## monoclinic SnPb$_{4}$Te$_{4}$S (space group No. 12)
GGA-PBEsol results
atomic volume: 31.3 Å^3/atom